MgPt2Ni in Cmmm by mBEEF => average DOS within approximately ±0.2 eV of the Fermi level 0.525 states/eV per atom, average vF 4.944 10⁵ m/s, spin polarisation of the electronic states near the Fermi level -35.57 %, largest on-site spin moment 0.908 Bohr magnetons
Zr2Nb4C3 in P-3m1, on the lattice of Ti2Nb4C3 by BLYP => average DOS within approximately ±0.2 eV of the Fermi level 0.689 states/eV per atom
RuSi2 in P4/mmm by MS2 => average DOS within approximately ±0.2 eV of the Fermi level 0.278 states/eV per atom, average vF 4.182 10⁵ m/s
Zr2BTe in R-3m by PBEsol => average DOS within approximately ±0.2 eV of the Fermi level 0.456 states/eV per atom, average vF 4.807 10⁵ m/s, G_VRH 80.26 GPa, isotropic Young's modulus in the Voigt–Reuss–Hill (VRH) scheme 198.1 GPa, elastic stiffness constant C11 223.0 GPa, elastic stiffness constant C12 64.55 GPa
Ti2NiAl3 in R-3m by PBEsol => average DOS within approximately ±0.2 eV of the Fermi level 1.062 states/eV per atom, G_VRH 96.49 GPa, isotropic Young's modulus in the Voigt–Reuss–Hill (VRH) scheme 234.5 GPa, elastic stiffness constant C11 264.7 GPa, elastic stiffness constant C12 58.15 GPa, elastic stiffness constant C13 79.47 GPa
TaTi2Mo5 in I4/mmm by rMS-RPBEl => average DOS within approximately ±0.2 eV of the Fermi level 0.941 states/eV per atom
MnFe2 in Cmcm, under biaxial strain of +2.4% in the (100) plane, other dimensions fixed by mBEEF => average DOS within approximately ±0.2 eV of the Fermi level 1.248 states/eV per atom
W4TaN5 in P-6m2 by LDA => average DOS within approximately ±0.2 eV of the Fermi level 0.414 states/eV per atom
Ag2CdGeSeSTe2 in Cm by PBEsol => average DOS within approximately ±0.2 eV of the Fermi level 0.071 states/eV per atom, G_VRH 14.44 GPa, isotropic Young's modulus in the Voigt–Reuss–Hill (VRH) scheme 39.53 GPa, ν (Hill average) 0.369, polycrystalline longitudinal sound velocity 3.454 km/s, polycrystalline transverse sound velocity 1.575 km/s
half-Heusler ScPtSn by MS2 => average DOS within approximately ±0.2 eV of the Fermi level 0.838 states/eV per atom, average vF 3.841 10⁵ m/s
V2NbSi2 in P4/mbm, on the lattice of Ti2NbSi2 by LDA => average DOS within approximately ±0.2 eV of the Fermi level 0.875 states/eV per atom
BaPt5 in P6/mmm by OFR2 (remark: doubtful) => average DOS within approximately ±0.2 eV of the Fermi level 0.715 states/eV per atom
CaGaSi in Pmmm, lattice parameters set to SrGaSi values by r2SCAN => average DOS within approximately ±0.2 eV of the Fermi level 0.344 states/eV per atom, polarization-averaged intraband plasma energy 4.019 eV, direction-averaged ρλ 20.76 10⁻¹⁶ Ω m²
TiLi in P4/nmm by r2SCAN => average DOS within approximately ±0.2 eV of the Fermi level 0.829 states/eV per atom, average vF 2.927 10⁵ m/s, polarization-averaged intraband plasma energy 3.902 eV, free-carrier plasma energy in the ab plane 3.886 eV, ħω_p,c 3.934 eV, direction-averaged ρλ 12.63 10⁻¹⁶ Ω m²
RhLi2Ga in P4/mmm by SCAN => average DOS within approximately ±0.2 eV of the Fermi level 0.353 states/eV per atom, average vF 6.064 10⁵ m/s
Ti2FeIr2PdAl2 in P-4m2 by r2SCAN => average DOS within approximately ±0.2 eV of the Fermi level 0.423 states/eV per atom, spin polarisation of the electronic states near the Fermi level 29.96 %, largest on-site spin moment 1.619 Bohr magnetons
Sr2ScO4 in I4/mmm by HSE06 (remark: doubtful: the average over energy may be far from the value at the Fermi level itself, and can even change the other way) => average DOS within approximately ±0.2 eV of the Fermi level 0.771 states/eV per atom
InSi2 in R-3m by PBEsol => average DOS within approximately ±0.2 eV of the Fermi level 0.265 states/eV per atom, average vF 12.08 10⁵ m/s, G_VRH 28.36 GPa, isotropic Young's modulus in the Voigt–Reuss–Hill (VRH) scheme 73.12 GPa, elastic stiffness constant C11 125.5 GPa, elastic stiffness constant C12 36.34 GPa
orthorhombic WP2 by PBEsol => average DOS within approximately ±0.2 eV of the Fermi level 0.180 states/eV per atom, polarization-averaged intraband plasma energy 2.307 eV, direction-averaged ρλ 40.74 10⁻¹⁶ Ω m²
Ba2IrNiO6 in Fm-3m by optB86b-vdW => average DOS within approximately ±0.2 eV of the Fermi level 0.328 states/eV per atom, spin polarisation of the electronic states near the Fermi level 57.44 %, largest on-site spin moment 1.645 Bohr magnetons
MnAs2 in Pnnm by LDA => average DOS within approximately ±0.2 eV of the Fermi level 0.424 states/eV per atom, spin polarisation of the electronic states near the Fermi level -86.52 %, largest on-site spin moment 1.004 Bohr magnetons
Ca6InGaO2 in Fm-3m by HSE06 => average DOS within approximately ±0.2 eV of the Fermi level 0.584 states/eV per atom
Ti2NbAl5 in Pmmm by MS-B86bl => average DOS within approximately ±0.2 eV of the Fermi level 0.414 states/eV per atom
Zr2InSn in P4/mmm by PBEsol => average DOS within approximately ±0.2 eV of the Fermi level 0.552 states/eV per atom, average vF 5.112 10⁵ m/s, G_VRH 32.62 GPa, isotropic Young's modulus in the Voigt–Reuss–Hill (VRH) scheme 88.73 GPa, elastic stiffness constant C11 180.2 GPa, elastic stiffness constant C12 53.30 GPa